First-principles data

Mn4CaBaAs4 (Pm) / PET-OMat-S (machine-learned potential) (remark: not the ground state) / formation energy -0.46 eV per atom
Si3NbO8 (Cmmm) / r2SCAN (remark: doubtful: it relaxed to a cell whose proportions differ from the given one's by over 8%) / formation energy -2.04 eV per atom
Cu2Zn2SSe3 (Cmmm) / r2SCAN / formation energy -0.32 eV per atom
SnPbK2GeTe4 (Cm) / PBEsol / formation energy -0.51 eV per atom
ZnHgMg2Te4 (P3m1) / r2SCAN / formation energy -0.69 eV per atom
C10H8BrN3O2 (P2_1/m) / HSE06+D3(BJ) (remark: doubtful: it includes the strain energy of another functional's geometry) / formation energy -0.04 eV per atom
LiZrRhGe (F-43m) / PET-OMAD-S (machine-learned potential) / formation energy -0.76 eV per atom
Cd2Zn2S2SeTe (Amm2) / PBEsol / formation energy -0.56 eV per atom
CuLa (P6_3/mmc) / SevenNet-l3i5 (machine-learned potential) (remark: doubtful: it relaxed to a cell whose proportions differ from the given one's by over 8%) / formation energy -0.22 eV per atom
AlInTe3 (Pm-3m) / MS-PBEl / formation energy 0.06 eV per atom
SnCoNi2 (F-43m) / RPA@PBEsol (remark: doubtful: it includes the strain energy of another functional's geometry) / formation energy -0.03 eV per atom
GaRh2Mn (I4/mmm) / r2SCAN / formation energy -0.69 eV per atom
ZnRu4Ta3 (R-3m) / optB86b-vdW (remark: doubtful: it includes the strain energy of another functional's geometry) / formation energy -0.39 eV per atom
TlBaO6I (P312) / MACE-MPA-0 (machine-learned potential) / formation energy -1.29 eV per atom
Ba2LiIn7 (P-4m2) / PBEsol / formation energy -0.41 eV per atom
CuMn2InTe4 (I-42m) / HSE06 / formation energy -0.58 eV per atom
Cu5Zn4Ga (P4/mmm) / r2SCAN / formation energy -0.09 eV per atom
ordered Cd0.5Zn0.5S (Pna2_1) / PBEsol+D3(BJ) (remark: doubtful: it includes the strain energy of another functional's geometry) / formation energy -0.75 eV per atom
ZrSrN2 (R-3m) / WC (remark: doubtful: it includes the strain energy of another functional's geometry) / formation energy -1.49 eV per atom
ordered IrIn0.2Al0.8 (P4/mmm) / HSE06 / formation energy -0.99 eV per atom
InZnAu2La (P4/nmm) / PBEsol / formation energy -0.54 eV per atom
Hg3Zn3Se5Te (P3m1) / PBEsol+D3 (remark: doubtful: it includes the strain energy of another functional's geometry) / formation energy -0.33 eV per atom
PdPtFe3Mn (Pmm2) / PBEsol (remark: doubtful) / formation energy -0.05 eV per atom
gamma-trititanium pentaoxide / MACE-MPA-0 (machine-learned potential) / formation energy -3.10 eV per atom [experiment: Ti3O5 (C2/m): formation enthalpy = -2500 kJ/mol (298 K)]